DFT results

Q: What does r2SCAN+rVV10 give for a surface O atom (bonded to 3 Hf, and to Ru of the adsorbate; 1.4 Å below the adsorbate-free surface's top heavy atom; one of 2 alike) beside the adsorbed product of the step O-H* + Ru(EtCp)2 → O-Ru(EtCp)* + EtCpH on hydroxylated monoclinic HfO$_2$($\bar{1}$11) surface (2.3 terminal OH/nm², 2.3 bridging OH/nm²) (adsorbed at a surface density of 0.76 × 10¹⁴ per cm²) (remark: the product may have lower forms)?
A: The distance from O to its nearest bonded Hf neighbour is 2.18 angstrom, the longest O–Hf bond length is 2.27 angstrom and the distance from surface O to the bonded Ru atom of the adsorbate is 2.19 angstrom.

Q: What does HSE06-D3(BJ)//r2SCAN+rVV10 give for the reaction Al* + 3 F* + 3 Hhfac(g) → Al vacancy + Al(hfac)3(g) + 3 HF(g) at a top Al atom (originally bonded to 4 F and 2 O) on AlOF in the amorphous phase (1.39 nm² cell of a rebuilt version of the surface) (remark: r2SCAN+rVV10 missed its lab check on which materials etch; one site of one small amorphous model)?
A: The ΔE$_{rxn}$ per atom removed (overall reaction) is 3.81 eV.

Task: estimate the ωB97M-V//ωB97X-D3(BJ) result for the gas-phase ion-pair formation e⁻ + TiMeF3 → TiMeF2⁺ + F⁻ + e⁻ (remark: not checked against measurements).
Answer: 0 K thermochemical threshold energy 10.99 eV

Task: estimate the r2SCAN ΔSCF result for an In atom (with a share of the trapped electrons; neighbours O at 2.17, 2.20 and 2.20 Å; nearest metal Zn at 2.54 Å; 2.87 Å from the defect) at an O vacancy (charge 0; the missing O was bonded to 2 In, 1 Ga and 1 Zn; nearest metals Ga at 2.0 Å, Zn at 2.5 Å, In at 2.6 Å, In at 2.9 Å and Zn at 3.3 Å) in low-density a-InGaZnO$_4$ (ρ = 4.75 g/cm³) (remark: not checked against measurements; a learned potential made the glass).
Answer: In 3d core-level binding energy shift relative to the In average in the defect-free film -0.29 eV

Task: estimate the PBEsol + Boltzmann transport with a constant mean free path result for La3Ge3Cl2 (C2/m) (r2SCAN structure, axes b < c < a) (remark: the same calculation in r2SCAN missed its lab check; without dispersion, so weakly bound layers or chains may lie too far apart; the mean Hall coefficient's sign depends on the scattering that is assumed; so anisotropic that a polycrystal's value can lie far from the mean).
Answer: ordinary ⟨R$_H$⟩ (295 K, B → 0, orientation average) 7.40 ×10⁻¹⁰ m³/C

Q: What does r2SCAN+rVV10 give for SiMe2(NMe2)2 adsorbed on fluorinated wurtzite ZnO(10-10), with 11.9 F per nm² (0.75 intact molecules per nm²) (remark: not checked against measurements; the surface is metastable, as it has a lower form; a bond of the surface opens)?
A: The adsorbate binding energy E$_b$ (more negative = stronger binding) is -1.74 eV.

Q: What does r2SCAN+rVV10 give for Ti(NMe2)4 adsorbed on 4H-SiC(0001), with one OH on each top Si atom (coverage 1.02 per nm², intact) (remark: an idealized termination)?
A: The surface preparation energy (distortion to the adsorption geometry) is 0.04 eV, the molecular deformation energy on adsorption is 0.12 eV, the interaction energy of the deformed adsorbate and surface is -0.86 eV and the change in nonlocal dispersion energy on adsorption is -0.62 eV.

Q: What does r2SCAN on r2SCAN+rVV10 geometries give for a C atom (in C2H6Al; bonded to 3 H and Al; one of 2 alike) of reacted AlMe3 (split into C2H6Al (on Ge) and CH3 (on Si)) on H/Si$_{0.5}$Ge$_{0.5}$(100)-(2×1) with two H per dimer, one on each atom (adsorbed at a surface density of 0.82 × 10¹⁴ per cm²) (remark: one random arrangement of the alloy; other products may be lower)?
A: The Q$_{Bader}$ of C (ground state) is -0.62 e, the net Bader charge of the core-ionized carbon atom, core-hole charge included is -1.36 e and the increase in the adsorbate's Bader electron population with the core hole (an overestimate of the charge transfer) is 0.21.

Task: estimate the optB88-vdW//rev-vdW-DF2 result for the reaction CCHC(C)O* → CHC* + CCO* on Ru(10-11) (remark: the same calculation in rev-vdW-DF2 missed its lab check).
Answer: E$_a$ from the adsorbed reactant 0.75 eV

Q: What does r2SCAN on HSE06 geometries give for substitutional C on the O site neighboring an O-site vacancy in monoclinic ZrO$_2$ (P2$_1$/c) (charge state +1, total spin 1/2, O sites with CN = 4 (avg. O–Zr 2.21 Å) and CN = 3 (avg. 2.09 Å), point group ≈ C1) (remark: this charge is never the stable one)?
A: The total carbon spin population is 0.68 electrons, the total oxygen spin population is 0.21 electrons and the total zirconium spin population is 0.11 electrons.

Q: What does r2SCAN + spin-orbit coupling + Boltzmann transport with a constant mean free path give for half-Heusler YAuPb (relaxed using the r2SCAN functional) (remark: not checked against measurements; its Fermi surface is small, so slight doping could change this greatly; it has a gap, or nearly one, in some functional, so may be no metal)?
A: The three-axis average of the transverse orbital MR at a field-mean free path product of 100 T nm is 5.6 %, the three-axis average of the transverse orbital MR at a field-mean free path product of 1000 T nm is 160 %, the orbital LMR at B × MFP = 100 T nm (mean of three axes) is 0.48 % and the orbital LMR at B × MFP = 1000 T nm (mean of three axes) is 3.3 %.

Q: What does rev-vdW-DF2 give for a 5-atom Rh cluster adsorbed on Si(111) whose top Si atoms each carry one CH$_3$ (most stable cluster geometry obtained, surface reaction not included) (remark: the same calculation in r2SCAN+rVV10 missed its lab check; may include a change of the surface itself)?
A: The E/atom above the bulk metal is 2.68 eV and the cohesive energy per atom of the adsorbed cluster, including its bonding to the surface, vs. free atoms (positive = bound) is 3.43 eV.